{"formula": "ZrPtGe", "sg": "P63mc", "case": "Sn substituting for Ge, 1 in 12", "xc": "r2SCAN", "mean density of states in a window of roughly ±0.4 eV centred on EF [states/eV per atom]": 0.242}
{"formula": "YV2Al4", "sg": "I4/mmm", "case": "neutral vanadium vacancy, 28-atom cell", "xc": "optPBE-vdW", "remark": "doubtful", "mean density of states in a window of roughly ±0.4 eV centred on EF [states/eV per atom]": 0.715, "spin polarization near the Fermi level [%]": -5.63, "net spin magnetisation per cell [Bohr magnetons]": 3.608, "largest on-site spin moment [Bohr magnetons]": 1.353}
{"formula": "W3MoGeSi7", "sg": "Imm2", "xc": "PBEsol", "mean density of states in a window of roughly ±0.4 eV centred on EF [states/eV per atom]": 0.142}
{"formula": "PdNi3GeSi", "sg": "P3m1", "xc": "HSE06", "mean density of states in a window of roughly ±0.4 eV centred on EF [states/eV per atom]": 0.327}
{"formula": "Pd8Zn2P", "sg": "P4/mmm", "xc": "vdW-DF3-opt1", "mean density of states in a window of roughly ±0.4 eV centred on EF [states/eV per atom]": 0.697}
{"formula": "Sc5ZrRh6", "sg": "C2/m", "xc": "r2SCAN+SOC", "mean density of states in a window of roughly ±0.4 eV centred on EF [states/eV per atom]": 0.497}
{"formula": "HfRu2In", "sg": "P4/mmm", "xc": "r2SCAN+D3(BJ)-ATM", "mean density of states in a window of roughly ±0.4 eV centred on EF [states/eV per atom]": 0.621}
{"formula": "V9W4", "sg": "R-3m", "case": "neutral W vacancy (15-fold site), 52-atom cell", "xc": "HSE06", "mean density of states in a window of roughly ±0.4 eV centred on EF [states/eV per atom]": 0.566}